Computed values

crystal; symmetry; case; functional; remark; result
AlCl4* → AlCl3* + Cl* on the Al-terminated RuAl(100) surface; -; -; r2SCAN+rVV10//rev-vdW-DF2; the same calculation in rev-vdW-DF2 missed its lab check; barrier height from the adsorbed reactant to the transition state 0.28 eV
amorphous HfO2 film with W(110) top and bottom electrodes and 6.2 × 10¹⁴ cm⁻² of extra oxygen; -; model's 2 W atoms bonded to nine W and one O in the electrode in a stack; PBEsol on r2SCAN geometries; "atoms' shifts narrowly missed their lab check; one small model of the interface; the stack has a lower, rebuilt form"; "average initial-state shift of the tungsten 4f binding energy with respect to its mean value inside the electrode -0.02 eV; minimum W 4f initial-state CLS with respect to the average line position in the electrode interior -0.20 eV; max. initial-state W 4f BE shift vs. the mean BE inside the electrode 0.17 eV"
amorphous Ga-Zn oxide (Ga:Zn = 1:1); -; Zn atom (bonded to 4 O at 1.91 to 2.00 Å), defect-free, quenched sample 1; r2SCAN with semicore states; "such values missed their lab check; a learned potential made the glass"; ⁶⁷Zn NMR quadrupolar coupling parameter C_Q 6.2 MHz
H2O2 adsorbed on bare Si(100), with buckled dimers (p(2×2)); -; coverage 0.85 per nm², reacted: split into 2 × OH (on Si), 1 O-O bond opened; RPBE-D3//r2SCAN+rVV10; "the same calculation in r2SCAN+rVV10 missed its lab check; other products may be lower"; E_ads for reactive adsorption from the gas phase (negative if exothermic) -6.16 eV
monoclinic (P21/c) ZrO2 with Ce on 12.5% of the cation sites, with the dopants filling adjacent cation planes in turn, normal to the polar phase's c axis; -; stress-free, Zr28Ce4O64 cell; PBEsol; not checked against measurements; tr(ε∞)/3 5.57
an isolated pair of neutral Cr and Cs atoms; -; lowest electronic state found, relative to the separate atoms; scalar-relativistic PBE0; not checked against measurements; "V(r = 0.7 Å) 650.2 eV; V(r = 0.8 Å) 408.8 eV; V(r = 0.9 Å) 265.3 eV; V(r = 1 Å) 171.5 eV; V(r = 1.1 Å) 112.3 eV; V(r = 1.2 Å) 75.85 eV"
fluorine substituting for oxygen in amorphous indium gallium zinc oxide (In:Ga:Zn = 2:3:1); -; O site, first shell in the undefected cell: 2 Ga at 1.95, 2.12 Å + 2 In at 2.13, 2.30 Å; HISS; "a learned potential made the glass; not checked against measurements; one site in one model"; "V_O filling energy per ½F2 (charge 0 vacant, +1 occupied, εF at the CBM, negative if energy is released) -4.66 eV; V_O filling energy per ½F2 (charge +2 vacant, +1 occupied, εF at the CBM, negative if energy is released) -5.90 eV"
reaction Ru(cymene)* + O* → Ru(cyclo[C(C(CH3)2)CHCHC(CH3)CHCH])* + OH* on Ru(0001); -; cymene: p-cymene; RPBE//rev-vdW-DF2; this method puts whole depositions too far uphill; reaction energy for separately adsorbed reactants and products 1.37 eV
m-HfO2; -; Mo_i center, charge -3, spin 1/2, about C1 symmetry, nucleus: Hf with 7 O at 2.10 to 2.28 Å and 1 Mo at 2.55 Å, 2.55 Å from the atom with the most spin; DD-PBE0 on HSE06 geometries; "hardly checked against measurements for such a metal; this charge is never the stable one; the orbital term is left out, and may be large; the isotropic part lacks core polarization"; "¹⁷⁷Hf Fermi contact hyperfine interaction 40.4 MHz; axial hyperfine constant b of hafnium-177 with A∥ = a + 2b 6.35 MHz"
methylated amorphous SiO2 (a model of SiOCH), with 2.8 Si-CH3 and 1.4 OH per nm², carrying the product of O-H* + Ru(EtCp)(dmpd) → O-Ru(EtCp)* + Hdmpd; -; reaction Ru(EtCp)* + H2 → RuH* + EtCpH, 1.45 nm² cell; HSE06-D3(BJ)//r2SCAN+rVV10; "not checked against measurements; a structure isn't fully relaxed; one patch of a glass that a learned potential made; the precursor's own reaction is doubtful; the slab may have a lower form"; reaction energy from the separated reactants to the separated products 3.78 eV
reaction between the adsorbates Ti(N(CH3)2)2Cl2 and AlCl2 that leaves Ti(N(CH3)2)2Cl and AlCl3 bound to the aluminum-terminated (110) face of Al3Ti; -; -; r2SCAN+rVV10//rev-vdW-DF2; this method puts whole depositions too far uphill; reaction energy for separately adsorbed reactants and products -0.08 eV
MoF6 on pristine rutile-type TiO2(110); -; 0.87 intact molecules per nm²; HSE06-D3//r2SCAN+rVV10; "not checked against measurements; the gap nearly closes, so it's sensitive to the cell and method; depends on the slab's thickness; at best metastable, as a reacted form is lower in r2SCAN+rVV10"; E_slab+ads − E_slab − E_ads,free -0.83 eV
gaseous Al(CH3)Cl2; -; 10 Pa in 100 Pa of N2; unimolecular rate theory on PBE0-D3(BJ); the same calculation in ωB97M-V missed its lab check on main-group rates; "upper bound on the total one-step unimolecular decomposition rate constant, as log10(k/s⁻¹), at 100 °C -29.1; upper bound on the total one-step unimolecular decomposition rate constant, as log10(k/s⁻¹), at 200 °C -19.4; upper bound on the total one-step unimolecular decomposition rate constant, as log10(k/s⁻¹), at 300 °C -13.2; upper bound on the total one-step unimolecular decomposition rate constant, as log10(k/s⁻¹), at 400 °C -9.0; temperature for an upper-limit total one-step unimolecular decomposition rate of 0.01 s⁻¹ 700 °C"
the reaction cyclo[CCHCHCHCH]* → cyclo[CCCHCHCH]* + H* on Si-terminated Mo3Si(110); -; -; rev-vdW-DF2; this method missed its lab check; barrier height from the adsorbed reactant to the transition state 1.02 eV
a-InGaZnO4 at a low density of 5.53 g/cm³; -; "O atom (neighbours Zn at 1.91 Å (which has 4 O), Ga at 1.92 Å (5 O), Zn at 2.00 Å (4 O), Ga at 2.09 Å (4 O); 2.44 Å from the defect) at interstitial H (charge -1; as H on metal; nearest metals Ga at 1.6 Å, Zn at 2.0 Å, Ga at 2.6 Å, Zn at 3.1 Å and In at 3.2 Å)"; HSE06 ΔSCF on r2SCAN geometries; "not checked against measurements; a learned potential made the glass; usually not the lowest form at this charge; without the cell's charged background, about 0.2 eV higher per unit of positive charge"; core-electron binding energy shift ΔCEBE of O 1s from the O mean in the defect-free film -0.33 eV
RhCl(CO)2 adsorbed on Al/Rh-terminated RhAl(110); -; -; rev-vdW-DF2; some starts fell apart, so it may be short-lived; "adsorption-induced change in zero-point energy -0.01 eV; total net Bader charge summed over the adsorbate atoms -1.27 e; ΔΦ_ads at an area of 1.01 nm² per adsorbate 0.39 eV; highest-frequency harmonic mode of the adsorbate 1814 cm⁻¹"
amorphous indium gallium zinc oxide with an atomic ratio of In:Ga:Zn = 10:1:1; -; "O atom (of a hydroxyl; neighbours In at 2.07 Å (which has 6 O), In at 2.26 Å (6 O); H at 0.984 Å; 0.98 Å from the defect) at interstitial H (charge +1; as a hydroxyl; nearest metals Ga at 2.4 Å, In at 2.6 Å, In at 2.9 Å, In at 3.1 Å and In at 3.3 Å)"; r2SCAN; "not checked against measurements; a learned potential made the glass; includes a lasting rearrangement of the glass; without the cell's charged background, about 0.2 eV higher per unit of positive charge; with the core hole its sign may differ"; "O 1s BE shift (initial state only) vs. mean O BE of the defect-free film 0.46 eV; initial-state oxygen 1s core-electron binding energy minus that of the same atom without the defect 0.62 eV"
amorphous In-Zn mixed oxide with a molar In-to-Zn ratio of 1:5; -; O atom (bonded to 4 Zn at 1.92 to 2.02 Å) (the higher in coupling of 2 such), quenched sample no. 2, free of defects; HSE06 on r2SCAN geometries; "such values missed their lab check; a learned potential made the glass"; ¹⁷O C_Q 1.71 MHz
the (332)[1-10] symmetric tilt grain boundary in β-Sn; -; -; r2SCAN; r2SCAN puts another bulk phase lower; radius of the largest empty sphere, measured to the nearest atom center 2.63 angstrom
one scandium atom on a suspended hexagonal BN single layer with one nitrogen monovacancy; -; -; rev-vdW-DF2 on r2SCAN+rVV10 geometries; the same calculation in r2SCAN+rVV10 missed its lab check; "transition-state energy for penetration relative to the free atom 0.45 eV; energy at the through-sheet saddle point with respect to an adatom on the defect-free sheet 0.99 eV"
monoclinic Ga2O3; -; As_O center, 1×10²⁰ cm⁻³ defects in charge state +1 on the threefold O site adjoining two tetrahedrally coordinated Ga, excluding scattering by free carriers; PBEsol (partly with r2SCAN force constants) + T-matrix and Boltzmann transport; the same calculation in r2SCAN missed its lab check on dopants that give free carriers; "mean phonon-defect scattering rate at 1.5 THz (mass perturbation only) 0.37 ns⁻¹; mean phonon-defect scattering rate at 2 THz (mass perturbation only) 1.7 ns⁻¹; mean phonon-defect scattering rate at 3 THz (mass perturbation only) 27 ns⁻¹; mean phonon-defect scattering rate at 4 THz (mass perturbation only) 15 ns⁻¹; mean phonon-defect scattering rate at 6 THz (mass perturbation only) 24 ns⁻¹"
gas-phase dissociative electron attachment e⁻ + BH(NEtMe) → B(NEtMe) + H⁻; -; -; CCSD(T)//ωB97X-D3(BJ); not checked against measurements; thermodynamic energy threshold E_thr at 0 K 2.18 eV
amorphous indium gallium zinc oxide with an atomic ratio of In:Ga:Zn = 3:2:1; -; "Ga atom (bonded to 4 O; 3.10 Å from the defect) at interstitial H (charge -1; as a hydroxyl; nearest metals Ga at 2.4 Å, In at 2.8 Å, In at 2.9 Å, In at 3.1 Å and Ga at 3.1 Å)"; LAK on r2SCAN geometries; "such values missed their lab check; a learned potential made the glass; metals trap two of the electrons, and in HSE06 such forms are almost never as stable as charge +1; includes a lasting rearrangement of the glass"; ⁷¹Ga quadrupolar coupling constant C_Q 24.3 MHz
reaction Al(CH3CH(CH2)CH3)(dmap)* → Al(CH3CH(CH2)CH3)* + dmap* on Al-terminated θ-CuAl2(001); -; dmap: 1-dimethylamino-2-propoxide; rev-vdW-DF2; "this method missed its lab check; DFT didn't follow the whole path"; barrier height from the adsorbed reactant to the transition state 1.01 eV
gas-phase EI fragmentation pathway Al(CF3)Cl2 + e⁻ → Al(CF3)Cl + Cl⁺ + 2e⁻; -; -; B2GP-PLYP-D3(BJ)//ωB97X-D3(BJ); not checked against measurements; thermodynamic energy threshold E_thr at 0 K 17.82 eV
amorphous indium gallium zinc oxide with an atomic ratio of In:Ga:Zn = 1:3:2; -; O atom (bonded to 1 In, 1 Ga and 1 Zn at 1.86 to 2.32 Å), quenched sample no. 2, free of defects; r2SCAN with semicore states; "such values missed their lab check; a learned potential made the glass"; ¹⁷O C_Q -2.56 MHz
Mo; Im-3m; Ti on Mo's site; RPBE on r2SCAN geometries; not checked against measurements; E_sol(Ti) vs. bulk Ti -0.83 eV
wurtzite GaN; -; P_N-H_i complex, charge +1, atom: Ga with 2 N at 1.85 Å, 1 H at 1.90 Å and 1 P at 2.18 Å, 1.9 Å from the defect; r2SCAN; -; "QTAIM atomic charge of Ga in the ground state 1.33 e; Ga Bader charge variation ΔQ with respect to the perfect lattice -0.28 e"
hydrolytic Si–O bond scission by H3O⁺ in aqueous acid for silicon oxynitride modeled as the SiF3-OSi(NH2)3 cluster; -; plus 3 explicit H2O, etchant conc. 1 M, proceeding associatively; ωB97M-V/C-PCM//B3LYP-D4; this method missed its lab check; "Gibbs energy of activation at 25 °C taken as the largest increase from the reactants or any preceding minimum 27.2 kJ mol⁻¹; log10 of the Eyring rate constant per bond (s⁻¹) at 25 °C and 1 M etchant 8.0"
reaction WCl5* + Al* → WCl4* + AlCl* on the W(110) surface; -; -; r2SCAN+rVV10//rev-vdW-DF2; this method puts whole depositions too far uphill; reaction energy for separately adsorbed reactants and products -0.76 eV
CCHNCC adsorbed on the Ni(111) surface; -; -; RPBE//rev-vdW-DF2; the same calculation in rev-vdW-DF2 missed its lab check; energy of formation from CH4(g), NH3(g) and H2(g) 7.91 eV
4H-SiC; -; B_Si-Va_Si complex, hh configuration (hexagonal Si site + hexagonal Si site), total magnetic moment 2 μB for q = -1 and 3 μB for q = -2, metastable configuration for q = -1; DD-r2SCAN; "may be a broken-symmetry spin state; the spin is unsure; the pair isn't bound at some charges; such barriers missed their lab check, and real ones can be far lower"; "classical barrier for electron capture at charge state -1 (configuration-coordinate diagram) 1.96 eV; ΔEb for e⁻ capture (Marcus), initial charge state -1 1.81 eV"